First-principles data

[LAK on r²SCAN geometries] a-InGaZnO4, Ga atom (bonded to 4 O; 2.42 Å from the defect) at interstitial H (charge -1; as a hydroxyl; nearest metals Zn at 2.1 Å, Ga at 2.4 Å, In at 2.5 Å, Zn at 2.6 Å and Zn at 2.7 Å) (remark: such values missed their lab check; a learned potential made the glass; metals trap two of the electrons, and in HSE06 such forms are almost never as stable as charge +1; includes a lasting rearrangement of the glass): C_Q (e²qQ/h) of ⁷¹Ga = 12.0 MHz